YCuOSe (P4/nmm) by HSEsol -> net moment 0.00 μB/atom
ScCoNiSn(110) surface (F-43m) by r2SCAN -> surface energy 1.56 J/m2
AgIn3As2S2 (P-4m2) by r2SCAN+rVV10 -> shear modulus 19 GPa, Young's modulus 53 GPa
Ho6Pd2In (Immm) by r2SCAN -> mean energy of a set of vacancies 1.29 eV
Y4Ir2NCl (R-3m), without spin polarization by r2SCAN+D4 -> density 7.74 g/cm³, states at Fermi level 0.52 per eV per atom
Tm2V3Ge4(010) surface (Pnma) by r2SCAN (remark: on (010), with the saddle 0.39 eV below the gas) -> barrier to splitting gaseous NH3 in r2SCAN 0.00 eV
ReRu3 (P63/mmc), (10-10) surface by r2SCAN -> surface energy 3.03 J/m2
NaBa4B3N6 (Im-3m) by G0W0@r2SCAN (with r2SCAN's spin-orbit coupling added) -> calculated least direct gap by G0W0 with spin-orbit coupling 4.39 eV, calculated excess of the least direct gap over the band gap by G0W0 with spin-orbit coupling 0.65 eV
NaCuIn2Te4 (I-4) by r2SCAN+rVV10 -> energy of formation -0.48 eV/atom
ordered Mg0.4Cd0.6Te0.2S0.8 (I-4m2), sodium at the cadmium position (Na(Cd)) by r2SCAN+rVV10, against HSE06's band edges -> defect's deepest level, from the nearer band edge 0.70 eV, dopant acceptor level above the valence-band top 0.70 eV
ScIrSi2 (Pnma) by r2SCAN -> shear modulus 102 GPa, Young's modulus 253 GPa
HfTiAs(114) surface (I4/mmm) by r2SCAN -> work function 3.70 eV
Ba3(PSe4)(PO4) (P-1) by DD-r2SCANH with spin-orbit coupling -> calculated band gap 3.03 eV
KPrMo2O8 (C2/c) by HSE06 (remark: 4f moments left out) -> net moment 0.00 μB/atom
PrSF (P4/nmm) by G0W0@r2SCAN (remark: 4f levels left out) -> calculated excess of the least direct gap over the band gap by G0W0, before the exciton 0.00 eV
GaAl2Sb3 (Cc) by r2SCAN+rVV10 -> volume 28.9 Å³/atom